DFT results

Task: estimate the r2SCAN result for a missing nitrogen atom with 2 added hydrogen atoms near the GaN(0001)/Al2O3 interface (at a depth of 1.5 Å in GaN, measured from interface 1 between its Ga face (0001) and Al2O3) (remark: one site in one model; one charge is only metastable; an unsure charge correction; the same calculation in HSE06 missed its lab check).
Answer: (-1/-3) charge transition level above the VBM of GaN 3.21 eV and (-2/-3) charge transition level above the VBM of GaN 3.21 eV

Task: estimate the PBE0-D3(BJ)//ωB97X-D3(BJ) result for the product complex of the gas-phase abstraction WBr5 + SiCl3 → WBr4 + SiBrCl3 (triplet) (remark: not checked against measurements; strong spin-orbit coupling is left out).
Answer: enthalpy relative to the separated reactants at 298 K -202.2 kJ/mol

Q: What does PBEsol ΔSCF on r2SCAN+rVV10 geometries give for a C atom (in C10H14InO4; bonded to 3 H and C; one of 4 alike) of the adsorbed product of the step O-H* + In(acac)3 → O-In(acac)2* + Hacac on hydroxylated wurtzite ZnO(0001), with 5.6 bridging OH per nm² (coverage 0.92 per nm²) (remark: not checked against measurements; the slab has an unscreened polarization field; the product may have lower forms)?
A: The core-level C 1s binding-energy shift (relative to C bonded to 3 H and C in gaseous In(acac)3) is -1.47 eV.

Task: estimate the r2SCAN+rVV10 result for a HfSSe (Se-Hf-S from the bottom) on SnS2 bilayer in AbC BcA stacking (stacking notation starts at the bottom, capitals mark anions, common in-plane lattice imposed on the layers) (remark: not checked against measurements).
Answer: relative energy with respect to AbC AbC stacking 10.99 meV per unit cell, vdW gap d_vdW (atomic plane to atomic plane) 3.168 angstrom, electrostatic potential difference (vacuum above minus vacuum below) 104.8 mV, interlayer shear frequency ωS in the rigid-layer model 14.0 cm^-1, layer-breathing mode (LBM) frequency for rigid layers 30.5 cm^-1 and interlayer charge transfer (electrons moved from the lower to the upper layer) -2.11 ×10¹² cm⁻²

Task: estimate the RPBE on r2SCAN geometries result for vanadium diffusion by exchange with a vacancy in Ni2Si (dinickel silicide) in Pnma, No. 62 (replacing nickel, paired with a nickel vacancy, b the shortest and c the longest axis) (remark: not checked against measurements).
Answer: binding energy of the solute–vacancy pair (positive values mean binding) 0.14 eV

Task: estimate the DD-r2SCAN result for interstitial oxygen (O_i) in baddeleyite (zirconia) (total spin moment of 0 μB in the 0 charge state and 1 μB in the -1 charge state) (remark: a lower electronic state was found; one charge is never the lowest (negative U); one vibration describes it poorly; the host also self-traps holes; such barriers missed their lab check, and real ones can be far lower).
Answer: classical h⁺ capture barrier (CCD curve crossing, q_initial = -1) 0.01 eV

Q: What does PBEsol give for gold hopping between interstitial positions in HfSiO4 (hafnium silicate) in I41/amd, No. 141 (path: the lowest for long-range travel along one line, charge -1) (remark: not checked against measurements)?
A: The migration energy barrier is 0.37 eV.

Task: estimate the HISS result for interstitial O near the interface of amorphous HfO2 on amorphous InGa3Zn2O8 (0.7 Å into the amorphous HfO2 from interface 1, bonded to 2 O at charge +2, bonded to 2 Hf + 2 Zn at charge -2, Fermi level at the VBM of amorphous InGa3Zn2O8, against O2 molecules) (remark: one site in one model; includes a wider rearrangement of the stack; not converged with the cell's size; not checked against measurements).
Answer: E_f (q = 0) 0.52 eV